GGA-PBEsol gives the band of the Si-N stretch of NH2 bonded to Si (mixed with the motion of the slab's own bonds; one mode per cell) at the reacting site after the step NH3(g) → NH2* + H* (at the two atoms of one dimer (bare Si and bare Si)) on clean Si(001)-2×1 (2.4 nm² cell) (remark: the product may have lower forms) a harmonic wavenumber of 824 cm-1.
transition-state theory on r2SCAN+rVV10 gives the reaction O-H* + Ru(tmm)(CO)3 → O-Ru(CO)3(tmm·H)* (Ru(tmm)(CO)3 = tricarbonyl(trimethylenemethane)ruthenium) at a full inhibitor layer of trimethoxy(propyl)silane (bound by Si(nPr)(OMe)3 + H* → SiC5H13O2* + CH4O; 2.3 per nm²), less one molecule per cell, on hydroxylated monoclinic ZrO2 (-111) surface with a bridging OH density of 4.5 nm⁻² (lateral cell area 1.33 nm², under 10 Pa of gas) (remark: not checked against measurements; from a constrained structure, not a true saddle; the true top may be higher; with estimated vibrations) a Arrhenius activation energy of the reaction from the adsorbed state (250 °C) of 1.23 eV, a log10 of the prefactor of the reaction from the adsorbed state in s⁻¹ (250 °C) of 12.5, a log10 of the rate constant of the reaction from the adsorbed state in s⁻¹ (250 °C) of 0.6, a log10 of the reverse rate constant in s⁻¹ (250 °C) of 8.7 and a log10 of the forward rate per site in s⁻¹, ignoring the reverse reaction (250 °C) of -1.8.
HISS predicts that interstitial N in InGaZnO4 (P2/m) (with its cations ordered, net spin 2 μB at charge +1 and 1 μB at charge 0, in a metastable form at charge +1) (remark: one charge is never the lowest (negative U); such values missed their lab check) has a relaxation energy (charge +1, from the geometry of charge 0) of 1.45 eV, a Huang Rhys factor (charge +1, from the geometry of charge 0) of 45, an effective phonon energy (charge +1, along the +1/0 configuration coordinate) of 29 meV, a relaxation energy (charge 0, from the geometry of charge +1) of 1.61 eV, a Huang Rhys factor (charge 0, from the geometry of charge +1) of 46 and an effective phonon energy (charge 0, along the +1/0 configuration coordinate) of 32 meV.
LDA on r2SCAN+rVV10 geometries predicts that a free-standing (0001) film of 3 cation layers cut from wurtzite (P63mc) GaN (2×2 cell, with 3 × (OH⁻ added on the positive face and H⁺ added on the negative face) per 35 Å² cell) (remark: not checked against measurements; sensitive to the arrangement of H) has a vacuum level at the polarization's positive face minus that at its negative face of 2.41 eV.
rev-vdW-DF2 predicts that an antiparallel bilayer of H-MoTe2 in AbA CbC stacking (anion positions in capital letters, lowest atomic plane first) (remark: not checked against measurements; sensitive to the choice of valence shells) has an energy relative to AbA BaB stacking of 44.51 meV per unit cell and an interlayer spacing between the facing atomic planes of 3.597 Å.
HSE06 (relaxed in HSE06) predicts that O_i in a-In2O3 (site optimized at q = 0 to a peroxide unit, with In neighbors 2.22, 2.28 and 2.34 Å from one O and 2.15 and 2.51 Å from the other) (remark: a learned potential made the glass; not checked against measurements, and a related check on crystals missed; one site in one model) has a transition level below conduction band (0/-1) of 0.21 eV, a transition level below conduction band (-1/-2) of 0.70 eV, a transition level above valence band (0/-2) of 1.61 eV, a transition level above valence band (0/-1) of 1.85 eV and a transition level above valence band (-1/-2) of 1.36 eV.
optB86b-vdW gives a bilayer of H-WSTe (Te-W-S from the bottom) on MoSe2 in AbA BcB stacking (sites lettered from the bottom, anions in capitals, strained to a common lattice) (remark: not checked against measurements) a calculated band gap of 0.62 eV.
BEEF-vdW on rev-vdW-DF2 geometries predicts that an ordered monolayer of the phosphonic acid C4H11O3P (R-PO(OH)2 → RPO3H* + H*, R = butyl, H* on a surface anion) on unmodified Cu2O (111) surface (remark: this kind of calculation missed its lab check; a non-stoichiometric surface may be more stable; at one density or more, not every molecule is bonded to the surface; at one density or more, protons moved, so the layer isn't quite the equation's product; at one density or more, includes a rearrangement of the surface) has a packing density with the lowest energy per molecule (out of 3.23 and 4.84) of 3.23 molecules/nm².
r2SCAN on r2SCAN+rVV10 geometries gives a Si atom (in Cl4Si2; bonded to 3 Cl and Si) of the adsorbed product of the step O-H* + O-Si(SiCl3)Cl2* → (O)2Si(SiCl3)Cl* + HCl (earlier: Si2Cl6 binds at O-H and loses Cl as HCl; SiCl3 = trichlorosilyl) on a-SiO2 functionalized with OH at 4.1 groups/nm² (0.69 nm⁻² coverage) (remark: one small patch, and a learned potential made the glass; the surface is metastable, as it has a lower form; the product may have lower forms) a Bader charge of Si (ground state) of 2.05 e, a Bader charge of Si (with the core hole, counting its charge) of 1.37 e and an adsorbate's gain of Bader electrons with the core hole (which overstates the charge transfer) of 0.10.
a collision-limit estimate on CCSD(T)//PBE0-D3(BJ) predicts that the gas-phase reaction [La(OMe)3]2 → 2 La(OMe)3 (remark: not checked against measurements) has a log10 of an upper bound on the high-pressure rate constant in s⁻¹ (200 °C) of -5.2, a log10 of an upper bound on the high-pressure rate constant in s⁻¹ (300 °C) of -0.9 and a log10 of an upper bound on the high-pressure rate constant in s⁻¹ (400 °C) of 2.1.
rev-vdW-DF2 predicts that a bilayer of α-In2Se3-type In2S3 (fourfold side up) on α-In2Se3-type In2S3 (fourfold side down) midway between AbBcA BaCcB and AbBcA CbAaC stacking (sites lettered from the bottom, anions in capitals, doped by two symmetric gates, carriers at 300 K, atoms held fixed) (remark: not checked against measurements) has an electronic free energy relative to AbBcA BaCcB stacking with 3×10¹³ electrons per cm² of 22.01 meV per unit cell.
PBEsol (partly with r2SCAN force constants) + T-matrix and Boltzmann transport gives Sn_Si in β-carborundum (neutral charge state) (remark: the same calculation in r2SCAN missed its lab check; may not be converged in the phonon mesh; from a small supercell, whose images affect the defect strongly) a threshold defect concentration (lowering the lattice thermal conductivity at 300 K by 10%) of 1.6e+18 cm⁻³ and a threshold defect concentration (lowering the lattice thermal conductivity at 300 K by 50%) of 5.3e+19 cm⁻³.
harmonic transition-state theory on RPBE//rev-vdW-DF2 predicts that cyclo[CCCH2CH2CCCH2CH2]* + O* → cyclo[CCCH2CH2CCCH2CH]* + OH* on Ir(211) has a log10 of the forward rate constant in s⁻¹ (200 °C, per site at unit coverages) of -4.0, a log10 of the forward rate constant in s⁻¹ (300 °C, per site at unit coverages) of -1.0, a log10 of the forward rate constant in s⁻¹ (400 °C, per site at unit coverages) of 1.0 and a log10 of the backward rate constant in s⁻¹ (300 °C, per site at unit coverages) of -2.2.
RPBE predicts that a substitutional vanadium dopant in metallic silver has a local moment on the solute of 2.9 μB and a change in the total moment from the defect of 3.5 μB.
r2SCAN meta-GGA predicts that rocksalt Al0.67Sc0.33N co-doped with 4.17% Be on the cation sublattice and 4.17% O on the anion sublattice (relaxed lattice parameters and positions (zero stress), one Al30Sc16Be2N46O2 SQS, no configurational averaging) (remark: not checked against measurements) has a lattice constant a of 4.219 Å.
PBE0-D3(BJ) predicts that the gas-phase reaction V(tBu)Cl3 → VCl3 + tBu has a bond dissociation enthalpy at 298 K of 149.0 kJ/mol and a reaction entropy at 298 K and 1 bar of 193 J/(mol K).
CCSD(T)//ωB97X-D3(BJ) gives the gas-phase dissociative electron attachment e⁻ + MoF4 → MoF3⁻ + F (remark: not checked against measurements; a ground state's spin is unsure) a thermochemical threshold energy at 0 K of 3.18 eV.
B3LYP-D4/C-PCM gives the intermediate in the aqueous cleavage of the Hf-O bond of Hf(OH)3-OY(OH)2(H2O) (a cluster model of doped or mixed HfO2) by F⁻ (3 further explicit waters, etchant at 1 mol/L, a path on which the metal first binds the new group; at this point: with the bond whole and a new group other than water on the metal) a Hf-O distance (bond to the leaving group) of 2.182 Å, a Hf-F distance (new bond) of 2.045 Å and an angle between the new bond and the bond to the leaving group of 84 degrees.
a collision-limit estimate on ωB97M(2)//PBE0-D3(BJ) predicts that the gas-phase reaction MoOBr4 → MoOBr3 + Br (remark: not checked against measurements) has a log10 of an upper bound on the high-pressure rate constant in s⁻¹ (200 °C) of 2.6, a log10 of an upper bound on the high-pressure rate constant in s⁻¹ (300 °C) of 5.2 and a log10 of an upper bound on the high-pressure rate constant in s⁻¹ (400 °C) of 7.0.
r2SCAN+rVV10 predicts that Al-substituted anatase TiO2 with 4 Al on the Ti sublattice and 2 vacancies on the O sublattice per 12 f.u. (single stress-free SQS cell, P1) (remark: not checked against measurements) has a mean bond length of Ti of 1.905 Å, an effective coordination number of Ti of 5.1, a mean bond length of Al of 1.832 Å and an effective coordination number of Al of 4.8.
r2SCAN meta-GGA predicts that oxygen vacancy with incorporated sulfur near the interface of amorphous SiO2 on amorphous InGaZnO4, model 2 (3.2 Å from interface 1 on the amorphous InGaZnO4 side) (remark: one site in one model; a nearby site is lower; a lower state of another sort isn't counted; a lower structure may be missing; not checked against measurements) has a binding energy (positive if bound) relative to a free S atom (Fermi level at the VBM of amorphous InGaZnO4) of 2.36 eV and a binding energy (positive if bound) relative to a free S atom (Fermi level at mid-gap of amorphous InGaZnO4) of 3.87 eV.
r2SCAN + defect scattering theory gives a substitutional Cl impurity at the Al site in RuAl (ruthenium monoaluminide) (#221) (remark: not checked against measurements) a residual resistivity in the dilute limit of 3.45 μΩ cm per at.%.
scalar-relativistic PBE0 gives an isolated neutral He–Cu atom pair (lowest-energy electronic solution found, vs. two non-interacting atoms) (remark: not checked against measurements) an interaction energy (1.2 Å apart) of 3.240 eV, an interaction energy (1.3 Å apart) of 2.080 eV, an interaction energy (1.4 Å apart) of 1.403 eV, an interaction energy (1.5 Å apart) of 1.000 eV, an interaction energy (1.6 Å apart) of 0.749 eV and an interaction energy (1.8 Å apart) of 0.463 eV.
rev-vdW-DF2 gives Sn in place of one Cu atom 3.5 Å below the Al-terminated θ-CuAl2(001) surface (remark: this method missed its lab check on pure metals) a substitution energy (Sn taken from solid α-Sn, Cu returned to solid Cu) of 1.98 eV.